Simulation summary

rev-vdW-DF2 predicts that the band of the Si-O stretch of OH bonded to In and Si (one mode per cell) at the reacting site after the step In-O-H* + HfCl4 → In-O-HfCl3* + HCl (earlier: InMe3 binds at O-H and loses Me as CH4, then H2O replaces the grafted group's Me with OH, releasing CH4 (twice)) on (101)-oriented alpha-cristobalite SiO2 with 4.9 Q3 Si-OH surface sites per nm² (1.6 nm² surface cell) (remark: such values missed their lab check in r2SCAN+rVV10; the product may have lower forms) has a harmonic vibrational wavenumber ν̃ of 819 cm-1.